* thenardite (Na₂SO₄) [#70], (001) biaxial strain, ε = +3%: GGA-PBEsol (remark: doubtful) orientationally averaged effective hole mass (harmonic average) 5.887 m0
* Ta₂NbC₃ [#156], using the Ta₂NbN₃ cell parameters: r2SCAN meta-GGA average nearest-neighbor distance 2.043 angstrom, ⟨d⟩ from the C site to its 4 NNs 2.058 angstrom
* In₂Al₂SbAs₃ [#160]: DFT-LDA ρ_calc 4.966 g/cc, average nearest-neighbor distance 2.526 angstrom, lattice constant a 4.201 angstrom, length of lattice vector c 41.37 angstrom, ⟨d⟩ from the Sb site to its 4 NNs 2.716 angstrom
* RbLiBa₂Cl₆ [#123], at 3 GPa: PW91 atomic volume 36.5 Å³ per atom
* Co20Al3C6 [Fm-3m]: GGA-PBE atomic volume 9.5 Å³ per atom
* TiAuCu₂ [#123], (001) biaxial strain, ε = -2%: MACE-MPA-0 (machine-learned potential) atomic volume 14.5 Å³ per atom
* InB₃N₄ [#215]: GGA-PBEsol bulk modulus B 278 GPa
* Hg₄CdTe₅ [#44], using the Hg₄ZnTe₅ cell parameters: DFT-LDA theoretical VBM–CBM gap 0.00 eV; vs experiment: unstrained Hg0.8Cd0.2Te (alloy, F-43m): band gap 0.16 eV (298 K, optical absorption)